Calculated properties

Crystal & Space group & Functional & Result \\
\hline
C15H13AgN8O3 & #2 & r2SCAN+rVV10 & mean Bader charge (Ag) 0.70 e; mean Bader charge (C) 0.21 e; mean Bader charge (O) -0.58 e; mean Bader charge (N) -0.45 e; mean Bader charge (H) 0.11 e \\
Y5Mg4Ga & P4/mmm & r2SCAN meta-GGA & mean Bader charge (Y) 1.10 e; mean Bader charge (Mg) -0.89 e; mean Bader charge (Ga) -1.95 e \\